We ran HSE06 hybrid DFT on Cr3Rb3SeS5 [Cm, monoclinic] and found that its mean distance from Se to its 3 nearest neighbours is 2.564 Å and its mean distance from S to its 3 nearest neighbours is 2.464 Å.
We ran r2SCAN+D3(BJ) on Pt2TaSe2S3Te [Cm, monoclinic] and found that its mean distance from Se to its 3 nearest neighbours is 2.539 Å and its mean distance from S to its 3 nearest neighbours is 2.473 Å.
When Zr2Hf2Se5Te3 [Pm, monoclinic] is calculated with r2SCAN+D3(BJ), the mean distance from Se to its 3 nearest neighbours is 2.682 Å.
We ran r2SCAN+D3(BJ) on Ga2Se3 [C2/m] and found that its mean distance from Se to its 3 nearest neighbours is 2.491 Å.
We ran DFT (PBEsol) on Ag2Y2Ba2S2TeSe3 [Cm, monoclinic] and found that its mean distance from Se to its 3 nearest neighbours is 2.791 Å and its mean distance from Te to its 3 nearest neighbours is 2.956 Å.
We ran HSE06 hybrid DFT on Cu2K2SeS [C2/m, monoclinic] and found that its mean distance from Se to its 3 nearest neighbours is 2.437 Å and its mean distance from S to its 3 nearest neighbours is 2.303 Å.
We ran r2SCAN+D3(BJ) on Sb2Sc2Se3STe2 [Cm, monoclinic] and found that its mean distance from Se to its 3 nearest neighbours is 2.717 Å and its mean distance from S to its 3 nearest neighbours is 2.579 Å.
We ran r2SCAN meta-GGA on RbScTeSe [P1] and found that its mean distance from Se to its 3 nearest neighbours is 2.760 Å.
We ran r2SCAN+D3(BJ) on Sn4Se3S3 [P2/m] and found that its mean distance from Se to its 3 nearest neighbours is 2.770 Å and its mean distance from S to its 3 nearest neighbours is 2.692 Å.
We ran r2SCAN meta-GGA on Sc3K3TeSe5 [Cm, monoclinic] and found that its mean distance from Se to its 3 nearest neighbours is 2.749 Å and its mean distance from Te to its 3 nearest neighbours is 2.934 Å.